First-principles data

r2SCAN+rVV10 gives TiSn2SSe5 in P3m1 a formation energy of -0.73 eV/atom.
GGA-PBEsol gives cubic Mg3HgS4 in P-43m a formation energy of -1.10 eV/atom.
SCAN+rVV10 predicts that orthorhombic Hf4N in Cmmm has a formation energy of -0.84 eV/atom.
MS2 predicts that cubic Mn2CoGa in F-43m (remark: doubtful: it includes the strain energy of another functional's geometry) has a formation energy of -0.10 eV/atom.
OFR2 predicts that NaSnH in P21/m has a formation energy of -0.14 eV/atom.
GGA-PBEsol predicts that rhombohedral Mg2Zn3Se2Te3 in R3m has a formation energy of -0.66 eV/atom.
HSE06 hybrid DFT predicts that Mo3S4Se2 in Cm (remark: doubtful: it includes the strain energy of another functional's geometry) has a formation energy of -0.63 eV/atom.
r2SCAN+D3(BJ) gives SnPtS4 in P-3m1 a formation energy of -0.53 eV/atom.
GGA-PBEsol predicts that hexagonal BaGa5 in P6/mmm has a formation energy of -0.31 eV/atom.
r2SCAN+SOC predicts that monoclinic Y6Zn4AlGa in C2/m has a formation energy of -0.47 eV/atom.
TPSS predicts that Ti2CuB2 in Cmmm (remark: doubtful: it includes the strain energy of another functional's geometry) has a formation energy of -0.68 eV/atom.
optPBE-vdW predicts that rhombohedral Mg4Zn4S5Se3 in R3m (remark: doubtful: it includes the strain energy of another functional's geometry) has a formation energy of -1.15 eV/atom.